First-principles data

| compound | space group | system | theory | remark | result |
|---|---|---|---|---|---|
| unpassivated germanium (100) in the p(2×2) tilted-dimer structure | - | Cl atom (in Cl2P; bonded to P; one of 2 alike) of reacted PCl3 (split into Cl2P (on Ge) and Cl (on Ge)), coverage = 0.78/nm2 | HSE06 ΔSCF on r2SCAN+rVV10 geometries | not checked against measurements; other products may be lower; less sure, as electrons probably drifted into a level that the hole pulls down | core-level Cl 2p3/2 binding-energy shift (relative to Cl bonded to P in gaseous PCl3) -2.23 eV |
| Ga-Zn-O in the amorphous phase (Ga:Zn at. ratio 1:1) | - | Zn atom (bonded to 3 O; to 4 O without the defect; 1.79 Å from the defect) at an O vacancy (charge 0; the missing O was bonded to 1 Ga and 2 Zn; nearest metals Ga at 1.5 Å, Zn at 1.6 Å, Zn at 1.8 Å, Zn at 2.9 Å and Zn at 3.8 Å) | r2SCAN | such values missed their lab check; a learned potential made the glass | quadrupole coupling C_Q of ⁶⁷Zn -24.1 MHz; field-gradient asymmetry η 0.48 |
| the aqueous cleavage of the Si-N bond of Si(NHSiH3)2(NH2)-NHSiH3 (a cluster model of silicon nitride) by water (helped by H3PO4) | - | 3 further explicit waters, etchant at 1 mol/L, associative path | B3LYP-D4/C-PCM | this method missed its lab check; another of the molecules may react from a side branch more easily; ωB97M-V's Si-N barriers are far below those from measured etch rates | Gibbs energy rise at 25 °C (between the two points that set ωB97M-V's barrier) 45.4 kJ/mol |
| reactant complex of the gas-phase ligand exchange AlHCl2 + AlH3 → AlH2Cl + AlH2Cl | - | 2S+1 = 1 | r2SCAN-D4//ωB97X-D3(BJ) | not checked against measurements | enthalpy at 298 K relative to the separated reactants -136.2 kJ/mol |
| amorphous Ga-Zn oxide (Ga:Zn = 1:2) | - | Zn atom (with a share of the trapped electrons; neighbours O at 1.93, 1.95 and 2.47 Å; nearest metal Zn at 2.51 Å; 1.41 Å from the defect) at an O vacancy (charge 0; the missing O was bonded to 1 Ga and 3 Zn; nearest metals Zn at 1.4 Å, Zn at 1.8 Å, Zn at 1.8 Å, Ga at 3.2 Å and Zn at 3.2 Å) | r2SCAN | not checked against measurements; a learned potential made the glass; includes a lasting rearrangement of the glass; with the core hole its sign may differ | initial-state Zn 1s binding-energy shift (relative to its element's mean in the defect-free film) 0.63 eV; initial-state Zn 1s binding-energy shift (relative to the same atom without the defect) 1.15 eV |
| HZO | Pc | carbon incorporated on the oxygen sublattice neighboring yttrium incorporated on the zirconium sublattice, +1 charge state, polar o-phase, Hf and Zr ordered on alternate (001) planes, O site with O–Zr = 2.04–2.16 Å (×2) and O–Hf = 2.13 Å (×1) | r2SCAN | such values missed their lab check | initial-state O 1s binding-energy shift from the perfect crystal (one atom 2.3 Å from the defect's centre) 1.70 eV; initial-state O 1s binding-energy shift from the perfect crystal (one atom 2.4 Å from the defect's centre) -0.02 eV; initial-state O 1s binding-energy shift from the perfect crystal (one atom 2.5 Å from the defect's centre) -0.25 eV; initial-state O 1s binding-energy shift from the perfect crystal (one atom 2.6 Å from the defect's centre) 1.68 eV; initial-state O 1s binding-energy shift from the perfect crystal (one atom 2.7 Å from the defect's centre) 0.25 eV; initial-state O 1s binding-energy shift from the perfect crystal (one atom 2.9 Å from the defect's centre) -0.17 eV |
| SiHOC(CF3)(CHC(CF3)(O)) adsorbed on Ir(100) | - | - | r2SCAN+rVV10//rev-vdW-DF2 | the same calculation in rev-vdW-DF2 missed its lab check | formation energy (against H2O(g), CH4(g), SiH4(g), HF(g) and H2(g)) 5.58 eV |
| rutile GeO2 | P42/mnm | Pt on Ge's site, charge +1, spin 1/2, about D2h symmetry, nucleus: Pt with 6 O at 1.91 to 1.95 Å, part of the defect and with the most spin | PBEsol on HSE06 geometries | transition-metal guests' couplings missed their lab check; the orbital term is left out, and may be large | axial ¹⁹⁵Pt hyperfine coupling b (A∥ = a + 2b) -159 MHz |
| low-cristobalite SiO2 (101) facet terminated by single silanols at 4.9/nm² | - | Cl atom (in AlCl; bonded to Al) of the adsorbed product of the step O-H* + O-AlCl2* → (O)2AlCl* + HCl (earlier: AlCl3 monomer binds at O-H and loses Cl as HCl), coverage = 0.61/nm2 | r2SCAN ΔSCF on r2SCAN+rVV10 geometries | not checked against measurements; the product may have lower forms | core-level Cl 2p3/2 binding-energy shift (relative to Cl bonded to Al in gaseous AlCl3) -1.49 eV; initial-state part of the Cl 2p3/2 shift (relative to Cl bonded to Al in gaseous AlCl3) -1.00 eV; final-state (screening) part of the Cl 2p3/2 shift (relative to Cl bonded to Al in gaseous AlCl3) -0.49 eV |
| wurtzite AlN | P63mc | Hf on Al's site next to interstitial H, charge +1, spin 1/2, about Cs symmetry, nucleus: N with 4 Al at 1.90 to 1.92 Å and 1 H at 2.05 Å, 2.05 Å from the atom with the most spin, mean of 2 alike | r2SCAN on HSE06 geometries | this charge is never the stable one; in a test radical the isotropic part was over 25% off the all-electron value | isotropic ¹⁴N hyperfine coupling a 15.3 MHz; axial ¹⁴N hyperfine coupling b (A∥ = a + 2b) 4.77 MHz |
| clean Mo(110) | - | one impact of a neutral 50 eV Ar atom, angle to normal: 55°, impact parameters: 1.28 Å and 1.59 Å (two top-layer Mo atoms), slab temperature: 0 K | r2SCAN molecular dynamics | not checked against measurements; one trajectory, not a mean | number of the slab's bonds left broken 0.00 |
| B segregated to the coincidence interface between Ir(111) and N-terminated wurtzite AlN(000-1) | - | one solute per 0.77 nm² of interface, lattice-matched at 4:3 surface cells with a 30° twist, mismatch strain of 1% and 1% taken up by AlN | RPBE | the same calculation in r2SCAN missed its lab check; an idealized interface, with no sites tried inside the AlN; the fracture surfaces are metastable | Rice-Wang change in the work of separation per solute atom (negative if embrittling) (solute on the Ir fracture surface) -0.65 eV |
| gas-phase dissociative ionization e⁻ + IrCp(vtms)(CO) → Ir(vtms)(CO)⁺ (rearranged) + Cp + 2 e⁻ | - | vtms: vinyltrimethylsilane | PBE0-D3(BJ)//ωB97X-D3(BJ) | not checked against measurements | thermochemical threshold energy at 0 K 10.64 eV |
| MgZnO2 (Pmc21) with Nb replacing 6.25% of the Zn atoms, i.e. 1.3×10²¹ Nb atoms per cm³ | - | chemically ordered alloy, periodic neutral impurities, r2SCAN lattice of the undoped host, spin-orbit coupling neglected | TASK on r2SCAN geometries | the same calculation in HSE06 missed its lab check | rise of the absorption edge (undoped host with as many electrons in rigid bands) 1.032 eV; optical effective mass (undoped host with as many electrons in rigid bands) 0.515 m_e; unscreened plasma energy (undoped host with as many electrons in rigid bands) 1.88 eV |
| interstitial hydrogen near the interfaces of SiO2 with the two polar faces of 4H-SiC (model 3) | - | 4.7 Å into the 4H-SiC from interface 2, the C face, (000-1), of 4H-SiC against SiO2, bonded to 1 C at charge +1, bonded to 3 Si at charge -1 | HSE06 | one site in one model; a metastable level; this method missed its lab check | transition level above valence band of 4H-SiC (+1/0) 2.37 eV; transition level below conduction band of 4H-SiC (+1/0) 0.76 eV; transition level above valence band of amorphous SiO2 (+1/0) 5.08 eV; transition level below conduction band of amorphous SiO2 (+1/0) 2.40 eV; transition level above valence band of 4H-SiC (0/-1) 1.31 eV; transition level below conduction band of 4H-SiC (0/-1) 1.83 eV |
| hydroxylated α-Al2O3(0001), with 5.1 terminal OH and 5.1 bridging OH per nm² | - | N atom (in C4H13N2Si; bonded to 2 C and Si; accepting an H bond from O) of the adsorbed product of the step O-H* + SiH(NMe2)3 → O-SiH(NMe2)2* + HNMe2, coverage 0.73 per nm² | r2SCAN ΔSCF on r2SCAN+rVV10 geometries | its lab check passed, but had no case like this; the product may have lower forms | core-level N 1s binding energy (from the vacuum level of the adsorbate-free surface, calibrated to one measured line) 403.97 eV |